DFT results

With HSE06-D3(BJ) on r2SCAN+rVV10 geometries, we obtain for monolayer SnSSe on monolayer ZrSe2, Se-Sn-S from the bottom, in the stacking halfway between AbC AbC and AbC BcA (stacking written from the bottom layer up, anion sites capitalized, lattice mismatch fully accommodated by strain) (remark: not checked against measurements; sensitive to the layer spacing, which this method didn't relax) an energy relative to AbC AbC stacking of 36.37 meV per unit cell.
With HSE06-D3(BJ) on r2SCAN+rVV10 geometries, we obtain for monolayer PtSSe on monolayer PtS2, S-Pt-Se from the bottom, in the stacking halfway between AbC AbC and AbC BcA (stacking written from the bottom layer up, anion sites capitalized, lattice mismatch fully accommodated by strain) (remark: not checked against measurements; sensitive to the layer spacing, which this method didn't relax) an energy relative to AbC AbC stacking of 87.76 meV per unit cell.
With rev-vdW-DF2, we obtain for parallel bilayer GeI2 with AbC BcA stacking (stacking order: bottom → top, anions: uppercase) (remark: not checked against measurements; sensitive to the choice of valence shells) an energy relative to AbC AbC stacking of 5.05 meV per unit cell and an interlayer spacing between the facing atomic planes of 3.407 Å.
With rev-vdW-DF2, we obtain for a parallel bilayer of CdI2-type ZnI2 in AbC BcA stacking (stacking order: bottom → top, anions: uppercase) (remark: not checked against measurements; sensitive to the choice of valence shells) an energy relative to AbC AbC stacking of 5.88 meV per unit cell and an interlayer spacing between the facing atomic planes of 3.521 Å.